Simulation summary

V5Te8 in C2/m, #12, (2 0 -1) surface plane | r²SCAN | work function φ 4.5 eV
ZrGe in Cmcm, #63, (1 0 1) surface plane | r²SCAN | work function φ 4.1 eV
Ru2BaGe2 in Fddd, #70, (1 1 0) surface plane | r²SCAN | work function φ 3.8 eV
Ge5Te6 in R-3m, #166, (0001) surface plane | r2SCAN+rVV10 | work function φ 5.0 eV
Rh7Cr3 in C2/m, #12, (4 0 1) surface plane | r²SCAN | work function φ 4.4 eV
BaPt in P63/mmc, (10-10) surface | r2SCAN+rVV10 | work function φ 2.0 eV
TiTbSi in P4/nmm, #129, (0 0 1) surface plane | r²SCAN | work function φ 2.8 eV
AgBaO2 in P4/mmm, #123, (0 0 1) surface plane | r²SCAN | work function φ 1.9 eV
PtCeSi2 in Cmcm, #63, (1 1 0) surface plane | r²SCAN | work function φ 3.0 eV
InIr2B2 in I4/mmm, #139, (1 0 5) surface plane | r²SCAN | work function φ 4.5 eV
Hf9W4Se in P63/mmc, (21-30) surface | r²SCAN | work function φ 3.4 eV
Mg3Ag2Ga9 in Immm, (121) surface | r²SCAN | work function φ 4.2 eV
Bi2RhLa in P4/nmm, #129, (1 1 3) surface plane | r2SCAN+rVV10 | work function φ 3.7 eV
OsTa8 in I4/mmm, #139, (1 1 0) surface plane | r2SCAN+rVV10 | work function φ 5.0 eV
Zr3PdC in Cmcm, (130) surface | r²SCAN | work function φ 3.7 eV
omega-Hf, (10-12) surface plane | r²SCAN | work function φ 3.6 eV; vs measured: Hf (hcp, P63/mmc): work function = 3.9 eV (photoemission)